Computed values

| Crystal | Space group | Method | Result |
|---|---|---|---|
| InZn₅Te₆ | #160 | r²SCAN | mean atomic volume 29.1 Å^3/atom |
| VO(AsO₄)·2H₂O | #7 | r2SCAN+D4 | G 14 GPa; modulus of elasticity 35 GPa |
| WV₂O₈ | #164 | r2SCAN+U | mean atomic volume 14.3 Å^3/atom |
| Mn4Fe(OH)10F9·2H2O | P1 | r2SCAN+rVV10 | theoretical density 2.79 g/cm³; decomposition energy ΔEd (compound minus competing phases) 72 meV atom⁻¹; cohesive energy 4.02 eV/atom |